## Sr2Bi2S7 (Imma)
DFT-PBEsol results
remark: doubtful
D(E) averaged from about 0.4 eV below to about 0.4 eV above EF: 0.241 states/eV per atom

## MoTaCN (P31m)
DFT-PBEsol results
D(E) averaged from about 0.4 eV below to about 0.4 eV above EF: 0.201 states/eV per atom
Voigt–Reuss–Hill shear modulus: 170.5 GPa
VRH Young's modulus: 433.8 GPa
elastic tensor component C11: 513.0 GPa
elastic tensor component C12: 245.3 GPa
elastic tensor component C13: 160.3 GPa

## GaAlTe2Se (Cm)
DFT (LDA) results
D(E) averaged from about 0.4 eV below to about 0.4 eV above EF: 0.118 states/eV per atom

## Ta2V (P4/nmm)
optB88-vdW results
D(E) averaged from about 0.4 eV below to about 0.4 eV above EF: 1.430 states/eV per atom

## MnCu (P4/mmm)
LDA+SOC results
D(E) averaged from about 0.4 eV below to about 0.4 eV above EF: 0.830 states/eV per atom
maximum local spin moment: 3.116 Bohr magnetons
maximum absolute site-resolved orbital moment m_orb: 0.021 Bohr magnetons

## paramontroseite VO2 (Pnma)
DFT-PBEsol results
D(E) averaged from about 0.4 eV below to about 0.4 eV above EF: 0.512 states/eV per atom
spin polarisation in the vicinity of the Fermi level: 85.89 %
maximum local spin moment: 0.840 Bohr magnetons

## WNi3 (R-3m)
DFT-r2SCAN results
D(E) averaged from about 0.4 eV below to about 0.4 eV above EF: 1.135 states/eV per atom
spin polarisation in the vicinity of the Fermi level: 50.95 %
frequency of the highest optical mode at Γ in the computed cell: 247.8 cm-1
maximum local spin moment: 0.724 Bohr magnetons

## Ti8NbVCo2 (I4/mmm), +3% biaxial strain in the (001) plane
DFT-PBEsol results
D(E) averaged from about 0.4 eV below to about 0.4 eV above EF: 1.588 states/eV per atom
elastic strain energy: 14.94 meV per atom
average in-plane stress (tensile positive): 4.921 GPa